Simulation summary

Task: estimate the PBEsol on HSE06 geometries result for the mean line of the regular Ga atoms inside the amorphous InGaZnO4 in a stack of a-SiO2/a-InGaZnO4 stack (remark: one small model of the interface).
Answer: σ of the initial-state Ga 2p core-level shifts over atoms 0.16 eV

Q: What does PBEsol on HSE06 geometries give for the mean line of the regular Ga atoms inside the amorphous InGa3Zn2O8 in a stack of amorphous HfO2 on amorphous InGa3Zn2O8 (remark: one small model of the interface)?
A: The σ of the initial-state Ga 2p core-level shifts over atoms is 0.29 eV.

Q: What does PBEsol on HSE06 geometries give for the mean line of the regular Ga atoms inside the Al0.25Ga0.75N in a stack of Al2O3 film on the Al0.25Ga0.75N(0001) substrate (remark: one small model of the interface; the glass has partly ordered)?
A: The σ of the initial-state Ga 2p core-level shifts over atoms is 0.05 eV.